Simulation summary

Compound	Space group	System	Theory	Result	experiment
rock-salt BaS	-	-	GW (G0W0 from PBE)	computed band gap E_g 3.50 eV	band gap = 3.78 eV
hexagonal VB₂	-	+1.5% axial strain in the [112̄0] direction	PBEsol	electronic density of states near the Fermi level (within about 0.2 eV) 0.393 states/eV per atom; mean Fermi speed 5.012 10⁵ m/s; orientationally averaged unscreened plasma frequency 6.141 eV; mean ρ_0 × λ over crystal directions 7.122 10⁻¹⁶ Ω m²; E_strain 3.429 meV per atom; uniaxial stress (tension positive) 9.525 GPa	-
trigonal ordered Ga₀.₅Sc₀.₅N	P3m1, No. 156	-	vdW-DF-cx	volume 12.9 Å^3/atom	-
ZnSiN2	R-3m	-2% biaxial strain in the (11-20) plane	PBEsol	speed of sound (longitudinal, polycrystalline) 8.970 km/s; aggregate shear-wave velocity V_S 4.973 km/s; Debye temperature from elastic constants 815.5 K	-